r2SCAN ΔSCF on r2SCAN+rVV10 geometries predicts that a Cl atom (bonded to 3 Ru of the surface; one of 3 alike) of reacted Si2Cl6 (split into ClSi (on Ru), 3 × Cl (on Ru) and Cl2Si (on Ru)) on bare (0001)-oriented ruthenium surface (θ = 0.99 nm⁻²) (remark: its lab check passed, but had no case like this; other products may be lower) has a Cl 2p3/2 core-level binding energy relative to EF (calibrated against one experimental peak) of 198.88 eV.

PBEsol ΔSCF on r2SCAN+rVV10 geometries gives a Cl atom (in Cl3HfOZn; bonded to Hf; one of 3 alike) of the adsorbed product of the step Zn-O-H* + HfCl4 → Zn-O-HfCl3* + HCl (earlier: ZnMe2 binds at O-H and loses Me as CH4, then H2O replaces the grafted group's Me with OH, releasing CH4) on α-cristobalite SiO2(101) with 4.9 single silanols per nm² (coverage 0.61 per nm²) (remark: its lab check passed, but had no case like this; the product may have lower forms) a binding energy Eb of the chlorine 2p3/2 level with respect to the vacuum level of the surface without adsorbates (calibrated to one measured line) of 205.05 eV.

r2SCAN ΔSCF on r2SCAN+rVV10 geometries predicts that a Cl atom (in Cl4MoO; bonded to Mo; one of 3 alike) of reacted MoOCl4 (split into Cl3MoO (on O) and Cl (on Hf)) on amorphous HfO2 with 6.7 OH per nm² (coverage 0.84 per nm²) (remark: its lab check passed, but had no case like this; one small patch, and a learned potential made the glass; other products may be lower; less sure, as electrons probably drifted into a level that the hole pulls down) has a binding energy Eb of the chlorine 2p3/2 level with respect to the vacuum level of the surface without adsorbates (calibrated to one measured line) of 202.98 eV.